First-principles data

O on W(110) exposed to 1000 L O2 at 250 K; r2SCAN (VASP); differential O adsorption energy at the final coverage: -3.52 eV; average O adsorption energy: -4.00 eV
O adlayer on a monolayer Pd film atop Rh on Ir(111) under an imposed strain of +1%; PET-MAD (a learned potential); E_ad of O at 1/4 ML coverage: -1.98 eV; incremental adsorption energy of O from 1/4 to 1/2 ML coverage: -1.29 eV; O adsorption energy (θ = 1/2 → 1 ML): 0.0353 eV; perpendicular O vibrational frequency at 1/4 ML: 458 cm⁻¹
atomic oxygen on the Ti monolayer supported on W(110); PET-MAD (a learned potential); E_ad of O at 1/4 ML coverage: -6.49 eV; incremental adsorption energy of O from 1/4 to 1/2 ML coverage: -6.50 eV; O adsorption energy (θ = 1/2 → 1 ML): -5.79 eV; perpendicular O vibrational frequency at 1/4 ML: 496 cm⁻¹
Si/amorphous Ti0.50Si0.50 interface (sample 11) with B in place of Si at site 1 of layer 2 (neighboring atoms: 1 Ti and 4 Si); a tunnelling model on HSE06 + spin-orbit coupling; log₁₀ of the contact resistance-area product in Ω·cm²: -8.62
P hopping along Si⁴⁺-O-Si⁴⁺ in amorphous SiO2, model A (across 5: Si-O-Si 125°) with charge +1; HSE06; formation energy relative to the equally charged host, with the atom's chemical potential taken in crystalline Si: -1.56 eV; reaction energy ΔE for the diffusion step: 0.151 eV; energy barrier for the hop: 2.35 eV
As for Ge in the film (site 12, with 7 Ti as neighbours) at a contact of amorphous Ti0.50Ge0.50 on Ge, sample 2; r2SCAN (VASP, relaxed); dopant segregation energy referenced to the bulk: -1.51 eV; n-SBH change: 0.00992 eV; volume increase due to the dopant: -0.292 Å3
P migration along Si¹⁺–O–Sn (Sn on the Si⁴⁺ site) at the Si(110)/SiO2 interface (model A, crossing 34, ∠Si–O–Si = 164°) under +0.7% strain; r2SCAN (VASP, on a learned potential's structure); defect formation energy E_form, taking the atom in crystalline silicon as the reference: 2.71 eV; reaction energy ΔE for the diffusion step: -0.615 eV
hydrogen atom jumping along the Si⁰–Si²⁺–CH2 route (CH2 replacing O) in model H of the interface between (110) silicon and SiO2 (entry 20, with Si–Si bond length 2.40 Å and Si–O–Si bond angle 129°) strained by +3.0%; r2SCAN (CP2K, on a learned potential's structure); reaction energy ΔE for the diffusion step: 0.703 eV; energy barrier for the hop: 1.81 eV
W Σ13(320) GB with interstitial B at site 1; PET-MAD (a learned potential); segregation energy per defect: -3.40 eV; GB expansion e_GB: 0.364 Å
Se for Si in plane 2 (site 4, with 1 Ni, 2 Ge and 2 Si as neighbours) at a contact of amorphous Ni0.50(Si,Ge)0.50 on Si0.5Ge0.5, sample 4; r2SCAN (VASP, relaxed); dopant segregation energy referenced to the bulk: -2.01 eV; n-SBH change: -0.350 eV; volume increase due to the dopant: 5.86 Å3
O on Ni–Cu–Ni(111) under +7% strain; r2SCAN (VASP); E_ad of O at 1/4 ML coverage: -3.17 eV; incremental adsorption energy of O from 1/4 to 1/2 ML coverage: -2.41 eV; ΔΦ at 1/4 ML: 0.59 eV; perpendicular O vibrational frequency at 1/4 ML: 444 cm⁻¹
Sb for Si in plane 3 (site 1, with 4 Si as neighbours) at a contact of amorphous Ti0.50Si0.50 on Si, sample 3; r2SCAN (VASP, relaxed); dopant segregation energy referenced to the bulk: -0.0135 eV; n-SBH change: -0.00681 eV; volume increase due to the dopant: 13.9 Å3
substitutional In on Si site 2 of plane 3, with 4 Si nearest neighbors, in sample 11 of an amorphous Ti0.50Si0.50 contact to Si; r2SCAN (VASP, relaxed, spin orbit: False); dopant segregation energy referenced to the bulk: -1.29 eV; n-SBH change: 0.250 eV; volume increase due to the dopant: 3.96 Å3
S for Si in the film (site 2, with 5 Ti and 2 Si as neighbours) at a contact of amorphous Ti0.50Si0.50 on Si, wide sample 4; PET-MAD (a learned potential, unrelaxed); dopant segregation energy referenced to the bulk: -1.70 eV
a (10-15) grain boundary in Ru with S for its roomy atom; PET-MAD (a learned potential); segregation energy per defect: -0.451 eV; GB energy: 1.44 J/m²; GB expansion e_GB: 0.672 Å
Σ27(115) grain boundary in Cu with S in hole 1 and its roomy atom taken out; PET-MAD (a learned potential); segregation energy per defect: -0.585 eV; GB energy: 0.794 J/m²; GB expansion e_GB: 1.25 Å